Ga2Se2Te in I41md, [001] axis strained uniaxially by -0.5% by r2SCAN-L => calculated lowest direct bandgap 2.051 eV
ordered In0.25Al0.75P0.5As0.5 in Cmm2 by HSE => calculated lowest direct bandgap 1.989 eV
BeSe in P4/nmm, [100] axis strained uniaxially by -0.5% by HSE06+D3 => calculated lowest direct bandgap 3.566 eV, strain-induced change in total energy 0.224 meV per atom, uniaxial stress (+ tensile, − compressive) -0.663 GPa [experiment: unstrained BeSe (zincblende, F-43m): smallest direct gap = 5.5 eV (direct gap at zone centre)]
C2F6S in P21/m, at 3 GPa by DD-r2SCANH => calculated lowest direct bandgap 9.689 eV
ordered Ga0.6Al0.4As0.2Sb0.8 in Imm2, [010] axis strained uniaxially by -0.75% by GW (G0W0 from HSE06) => calculated lowest direct bandgap 1.290 eV
LiAgSe in F-43m by HSE => calculated lowest direct bandgap 0.529 eV
LuTaO4 in C2/m by revPBE0 => calculated lowest direct bandgap 6.805 eV
LiTlZrF6 in P312, biaxially strained by +1.5% in the (0001) plane by LDA => calculated lowest direct bandgap 5.508 eV
KGaC2O6 in R-3, cell parameters taken from KAlC2O6 by HSE => calculated lowest direct bandgap 6.817 eV
ZnAl2HfN4 in I-42m by vdW-DF2 => calculated lowest direct bandgap 3.514 eV
TiSiC2 in P-4m2, +2.4% uniaxial strain along [100] by SCAN+rVV10 => calculated lowest direct bandgap 0.926 eV
MnAlSn in Pnma, +1.6% biaxial strain in the (001) plane, other dimensions held by TPSS => calculated lowest direct bandgap 0.635 eV
Cd3Mg3S5Te in P3m1 by rev-vdW-DF2 (remark: doubtful: the gap is so narrow that the bands may be crossed or inverted) => calculated lowest direct bandgap 0.116 eV
ScAl4P3Se3 in Pmm2 by r2SCAN+D3(BJ)-ATM => calculated lowest direct bandgap 0.791 eV
RbCdInBr6 in P312, cell parameters taken from RbCdInCl6 by HSE => calculated lowest direct bandgap 4.041 eV
ordered In0.8Al0.2As in I-4, cell parameters taken from In4AlP5 by GW (G0W0 from HSE06) => calculated lowest direct bandgap 1.637 eV
AgInGa4S4Se4 in P-42m, shear strain of +0.75% between the [110] and [001] directions by GGA-PBEsol => calculated lowest direct bandgap 0.627 eV
CdPSeS2 in C2/m by r2SCAN+D4 => calculated lowest direct bandgap 2.536 eV
ordered Ga0.5Al0.5BP2 in Pm, biaxially strained by -1.6% in the (100) plane by PBE0 => calculated lowest direct bandgap 1.757 eV, strain-induced change in total energy 7.422 meV per atom, average in-plane normal stress (+ tensile, − compressive) -4.808 GPa
Na2LaO6I in R-3, biaxially strained by +2% in the (11-20) plane by LDA => calculated lowest direct bandgap 2.425 eV
ordered Rb0.8Cs0.2H in R-3m by HSE => calculated lowest direct bandgap 3.666 eV
ScAlO2Cl2 in Pmm2 by rVV10 => calculated lowest direct bandgap 3.855 eV
Be3ZnSe4 in P-43m, at 10 GPa by HSE => calculated lowest direct bandgap 3.323 eV
Al4As3Bi in P-43m by GW (G0W0 from r2SCAN) => calculated lowest direct bandgap 1.133 eV
ordered GeS0.2Se0.6Te0.2 in R3m, +1% biaxial strain parallel to (0001), zero out-of-plane strain by HSEsol => calculated lowest direct bandgap 0.695 eV
Al4P3Sb in R3m by r2SCAN-L => calculated lowest direct bandgap 1.003 eV
BeZn3Te4 in P-4m2 by HSE => calculated lowest direct bandgap 2.651 eV
Zr2Te3SeCl4 in Cm by HSE => calculated lowest direct bandgap 1.768 eV
ordered Mg0.75Zn0.25O in P3m1, +2% strain along the [0001] axis, no transverse cell relaxation by PBEsol0 => calculated lowest direct bandgap 4.362 eV
Sn3ZnO4 in Amm2 by r2SCAN0 => calculated lowest direct bandgap 3.892 eV
gamma-InSe, [11-20] axis strained uniaxially by -2.4% by r2SCANh => calculated lowest direct bandgap 1.417 eV [experiment: unstrained InSe (rhombohedral, R3m): smallest direct gap = 1.35 eV]
Al2PSbO8 in Cmmm by M06-SX => calculated lowest direct bandgap 4.724 eV